First-principles data

At the DFT (PBE) level, YGa2Al3N6 (space group Cm) shows a crystallographic density D_x of 4.479 g cm⁻³, a mean nearest-neighbour distance of 1.943 Å, a lattice parameter along the a axis of 11.84 Å, a b lattice parameter of 3.261 Å, a length of lattice vector c of 7.766 Å and a conventional unit cell angle β of 103.4 degrees.